First-principles data

COOH on Mo(110) with preadsorbed ethylbenzene (1.7 molecules/nm²) (1.75 nm² cell, PhEt: ethylbenzene) was studied in rev-vdW-DF2 (remark: the search may have missed a lower arrangement of the layer), where its shortest bond from adsorbate O to surface Mo equals 2.21 Å, its shortest bond from adsorbate C to surface Mo equals 2.10 Å, its longest O-C bond length within the adsorbate equals 1.37 Å and its O-H bond length within the adsorbate equals 0.98 Å.